near-interface V_O, monoclinic HfO₂(001) on amorphous SiO₂, 0.6 Å into the amorphous SiO2 from interface 2, at a site bonded to 1 Hf + 1 Si, Fermi level at the VBM of monoclinic HfO2, against O2 molecules / r2SCAN meta-GGA (remark: one site in one model; not checked against measurements) / formation energy (q = +1): 3.30 eV / formation energy (q = 0): 5.72 eV / formation energy (q = -1): 10.18 eV / formation energy (q = -2): 15.19 eV
α-quartz SiO2 (P3221), P on Si's site next to a vacancy of Si, charge 0, spin 1/2, about C1 symmetry, nucleus: Si with 4 O at 1.60 to 1.69 Å, 2.44 Å from the atom with the most spin / HSE06 hybrid DFT (remark: the isotropic part lacks core polarization) / smallest-magnitude principal value of the ²⁹Si hyperfine tensor: 8.18 MHz / middle principal silicon-29 HFC value by magnitude: 9.41 MHz / largest-magnitude principal component of A(²⁹Si): 11.0 MHz
CF adsorbed on bare C54-TiSi2(001), coverage 0.64 per nm², intact / r2SCAN+rVV10 (remark: the thin slab distorts; the surface is metastable, as it has a lower form; at best metastable, as a reacted form is lower in r2SCAN+rVV10) / shortest interfacial C-Ti bond, adsorbate C to substrate Ti: 2.45 Å / shortest interfacial C-Si bond, adsorbate C to substrate Si: 1.86 Å / maximum change in C–F bond length upon adsorption: 0.129 Å
the reaction CCCCHO* → CCCCO* + H* on Ru(10-11) / optB88-vdW//rev-vdW-DF2 (remark: not checked against measurements) / Δ_rE for separately adsorbed species: 0.23 eV
gaseous AlF3(py), name: trifluoro(pyridine)aluminium / ωB97M-V//ωB97X-D3(BJ) / C 2p contribution to the orbital occupied by the extra electron at the optimized anion geometry: 74 % / N 2p contribution to the orbital occupied by the extra electron at the optimized anion geometry: 23 % / √⟨r²⟩ of the excess-electron orbital at the anion's equilibrium structure: 2.0 Å
the reaction CCHCHCCHO* → CHCCHCHC* + O* on Rh(211) / rev-vdW-DF2 / transition-state C–O bond length for the bond being broken: 1.95 Å / abs(ν_imag) at the TS, rigid slab: 440 cm⁻¹ / net Bader charge on the adsorbate in the activated complex: -1.15 e / zero-point vibrational energy correction to the forward reaction barrier: -0.06 eV
gaseous MnMe2, name: dimethylmanganese / B2GP-PLYP-D3(BJ)//ωB97X-D3(BJ) (remark: not checked against measurements; spin-contaminated) / AIE: 7.88 eV / electron affinity (vertical): 0.23 eV / EA_adiab: 0.29 eV / vertical detachment energy of the anion: 0.24 eV
the reaction cyclo[CH2CH2CH2CH2CH]* → cyclo[CH2CH2CH2CHCH]* + H* on Al/Ni-terminated NiAl(110) / RPBE//rev-vdW-DF2 (remark: not checked against measurements) / Δ_rE for separately adsorbed species: -0.17 eV
reaction of Pt(CH₃)₂(CO)₂ with HCl to form Pt(CH₃)Cl(CO)₂ and CH₄ in the gas phase / CCSD(T)//ωB97X-D3(BJ) (remark: the same calculation in ωB97M-V missed its lab check on activation energies; its basis overbinds saddles with such heavy atoms, so the barrier is probably too low) / enthalpic barrier at 298 K from infinitely separated reactants along the singlet reaction path: 88.9 kJ/mol
SiH₃F on the Mo/Si-terminated (110) surface of tetragonal MoSi₂ / rev-vdW-DF2 (remark: this method missed its lab check on binding energies) / free energy of adsorption with harmonic vibrational contributions at 200 °C and 10 Pa: -0.21 eV / free energy of adsorption with harmonic vibrational contributions at 300 °C and 10 Pa: 0.04 eV / free energy of adsorption with harmonic vibrational contributions at 400 °C and 10 Pa: 0.28 eV
aqueous reaction with reactants CH₃C(O)OOH and Si(CH₃)(OSiH₃)₃ and products CH₃COOH and Si(OCH₃)(OSiH₃)₃, un-ionized molecules at 1 M in pure water, without explicit solvation / LC-ωPBE-D3(BJ)/SMD//B3LYP-D4 (remark: checked against only a few measurements) / ΔG_rxn at 25 °C: -325.9 kJ/mol
cubic Mo (Im-3m, cubic), Pd at a substitutional site (Pd(Mo)) / r2SCAN + defect scattering theory / Δρ_0/c in the dilute limit: 6.81 μΩ cm per at.%
amorphous In-Ga-Zn oxide (In:Ga:Zn = 2:1:1), O atom (bonded to 3 In and 1 Zn; 3.24 Å from the defect) at interstitial H (charge -1; as a hydroxyl; nearest metals In at 2.5 Å, Zn at 2.6 Å, Ga at 2.6 Å, In at 2.6 Å and In at 3.0 Å) / LAK on r2SCAN geometries (remark: such values missed their lab check; a learned potential made the glass; it may ionize in a larger cell; metals trap two of the electrons, and in HSE06 such forms are almost never as stable as charge +1; includes a lasting rearrangement of the glass) / ¹⁷O quadrupole coupling constant (C_Q): -2.77 MHz
monoclinic (P21/c) HfO2 with La on 6.25% of the cation sites and compensating vacancies on 1.56% of the O sites, clamped to the polar phase's (001) plane at -2% biaxial strain, in its own lowest orientation, one quasi-random Hf30La2O63 cell / r2SCAN+rVV10 / average Born effective charge of La: 4.32 e / average Born effective charge of Hf: 5.13 e / average Born effective charge of O: -2.58 e
gaseous Nb(vinyl)Cl4, name: tetrachloro(vinyl)niobium / ωB97M-V//ωB97X-D3(BJ) / positive-ion energy change on relaxing from the neutral's geometry (ion undergoes rearrangement): -1.86 eV / anion relaxation energy (E_relaxed − E_neutral geometry): -0.41 eV
CCC adsorbate on the Si termination of TiSi(210) (axis convention b < c < a) / RPBE//rev-vdW-DF2 (remark: the same calculation in rev-vdW-DF2 missed its lab check) / ΔE_f [CH₄(g)/H₂(g) reference]: 5.83 eV